Within r2SCAN+rVV10, Nd3AsSe3 (space group P213) is found to have a rigidity modulus of 45 GPa and an elastic modulus of 112 GPa.
In the lab, CuIn3Se5 (phase not stated) shows a band gap of 1.21 eV (ordered vacancy compound, depends on preparation). Within HSE06, CuIn3Se5 (space group Pm) is found to have a theoretical smallest valence-to-conduction band separation at the same k-point of 1.02 eV and a bandgap calculated with spin–orbit coupling (SOC) of 0.95 eV.
Within r2SCAN, KCa2Ta3O10 (space group P21/m) is found to have a magnetic moment of 0.00 Bohr magnetons per atom.
the (100) Mn3Al2Si3O12 garnet surface was studied in r2SCAN+U (remark: may be polar), where its surface formation energy equals 1.67 J/m^2.
Within r2SCAN, Ni6IrCu (space group Fm-3m) is found to have an E_f of 0.02 eV/atom.
Fe4Sb2O9 (space group P321) was studied in r2SCAN+U, where its K0 equals 37 GPa.
Within HSE06, aluminium vanadate (AlVO4) (space group Cmcm) is found to have a theoretical electronic band gap of 4.88 eV.
Within r2SCAN, Cs2BaHf2O6 (space group I4/mmm) is found to have an E_f of -3.02 eV/atom.
Mo3RhPt2 (space group Pmma) was studied in PBEsol, where its K0 equals 304 GPa.
Ge4SiSb3 (space group R3m) was studied in optB86b-vdW, where its E_f equals 0.12 eV/atom.
BeP2N4 (space group R-3) was studied in HSE06, where its theoretical electronic band gap equals 5.59 eV.
Within r2SCAN, Ta2Nb2Ge2C3 (space group P-3m1) is found to have a density ρ of 10.13 g/cm3, an energy above the convex hull of competing phases of 77 meV/atom, a cohesive energy of 7.09 eV/atom and a N(EF) of 0.35 per eV per atom.